{"formula": "AlZrSc2C", "sg": "P4/mmm", "xc": "DFT (PBEsol)", "DOS within ~0.4 eV of EF [states/eV per atom]": 0.399}
{"formula": "PuSi", "sg": "Pnma", "case": "Ge substituting for Si, 12.5% Ge", "xc": "DFT-LDA", "DOS within ~0.4 eV of EF [states/eV per atom]": 2.913, "spin polarisation of the electronic states near the Fermi level [%]": 79.80, "net spin magnetic moment per cell [Bohr magnetons]": 45.24, "highest spin magnetic moment among all atomic sites [Bohr magnetons]": 4.916}
{"formula": "PtLa8As3Te4", "sg": "R-3m", "xc": "HSE06 hybrid DFT", "DOS within ~0.4 eV of EF [states/eV per atom]": 0.504}
{"formula": "Ni5V4", "sg": "I4/mmm", "case": "point defect Cu(Ni) (next to 8 Ni and 4 V), 1 in every 15 substituted", "xc": "BEEF-vdW", "DOS within ~0.4 eV of EF [states/eV per atom]": 1.163}
{"formula": "Zr4N", "sg": "Pm-3m", "case": "point defect v(N)^0, 40-atom supercell", "xc": "vdW-DF3-opt2", "DOS within ~0.4 eV of EF [states/eV per atom]": 0.900}
{"formula": "Ga2In3Te5", "sg": "C2/m", "case": "point defect In(Te)^0 (site 1 of 3), 30-atom supercell", "xc": "BEEF-vdW", "DOS within ~0.4 eV of EF [states/eV per atom]": 0.366}
{"formula": "Cu3Ni3Co4", "sg": "P3m1", "xc": "HSEsol", "DOS within ~0.4 eV of EF [states/eV per atom]": 0.402, "spin polarisation of the electronic states near the Fermi level [%]": -45.74, "highest spin magnetic moment among all atomic sites [Bohr magnetons]": 2.139}
{"formula": "Ga3AlN2P2", "sg": "P1", "xc": "TM", "DOS within ~0.4 eV of EF [states/eV per atom]": 0.054}
{"formula": "Al2AuZr", "sg": "P4/mmm", "case": "point defect Hg(Al), 1 in every 16 substituted", "xc": "HSE03", "DOS within ~0.4 eV of EF [states/eV per atom]": 0.361}
{"formula": "Cu3Pt", "sg": "Pm-3m", "case": "point defect v(Pt)^0, 32-atom supercell", "xc": "DFT (PBEsol)", "DOS within ~0.4 eV of EF [states/eV per atom]": 0.459}
{"formula": "Ga7Cu5Sc", "sg": "Cm", "case": "point defect Al(Ga) (next to 4 Cu, 9 Ga and 1 Sc), 1 in every 14 substituted", "xc": "SG4", "DOS within ~0.4 eV of EF [states/eV per atom]": 0.268}
{"formula": "CuPt2Y", "sg": "P4/mmm", "xc": "DFT-LDA", "DOS within ~0.4 eV of EF [states/eV per atom]": 0.171}
{"formula": "Fe11Si5", "sg": "Pm-3m", "xc": "r2SCAN meta-GGA", "DOS within ~0.4 eV of EF [states/eV per atom]": 0.720, "spin polarisation of the electronic states near the Fermi level [%]": -10.93, "highest spin magnetic moment among all atomic sites [Bohr magnetons]": 2.828}
{"formula": "InAu14Pd", "sg": "Amm2", "case": "point defect H(i)^0, 32-atom supercell", "xc": "r2SCAN meta-GGA", "DOS within ~0.4 eV of EF [states/eV per atom]": 0.273}
{"formula": "Ti3Pt5", "sg": "P4/mmm", "xc": "TM", "DOS within ~0.4 eV of EF [states/eV per atom]": 0.563}
{"formula": "Co2Sc", "sg": "Fd-3m", "xc": "DFT (PBEsol)", "DOS within ~0.4 eV of EF [states/eV per atom]": 1.220, "spin polarisation of the electronic states near the Fermi level [%]": -33.63, "highest spin magnetic moment among all atomic sites [Bohr magnetons]": 0.831}
{"formula": "WNbTa2Se8", "sg": "Pmm2", "xc": "HSEsol", "DOS within ~0.4 eV of EF [states/eV per atom]": 0.412}
{"formula": "CuPt14Ta", "sg": "P4/mmm", "xc": "WC", "DOS within ~0.4 eV of EF [states/eV per atom]": 1.086}
{"formula": "Rh2Ti2Y", "sg": "I4/mmm", "case": "point defect Ti(Rh)^0, 25-atom supercell", "xc": "DFT (PBEsol)", "DOS within ~0.4 eV of EF [states/eV per atom]": 0.949}
{"formula": "TiHfGe", "sg": "P4/nmm", "case": "point defect O(i)^0, 24-atom supercell", "xc": "BLYP", "DOS within ~0.4 eV of EF [states/eV per atom]": 0.684}
{"formula": "HfNbCoSi2", "sg": "C2/m", "xc": "HSE06 hybrid DFT", "DOS within ~0.4 eV of EF [states/eV per atom]": 0.371}
{"formula": "α-Ta2C", "sg": "P-3m1", "case": "Ir substituting for Ta, 8.33% Ir", "xc": "DFT (PBEsol)", "DOS within ~0.4 eV of EF [states/eV per atom]": 0.337}
{"formula": "Ti5Zr3N8", "sg": "F222", "case": "point defect P(N) (site 2 of 5), 1 in every 16 substituted", "xc": "r2SCAN meta-GGA", "DOS within ~0.4 eV of EF [states/eV per atom]": 0.419}
{"formula": "Ta2Mo2S5Se3", "sg": "P3m1", "case": "Sc substituting for Ta (next to 3 S and 3 Se), 1 in 6", "xc": "HISS", "DOS within ~0.4 eV of EF [states/eV per atom]": 0.251}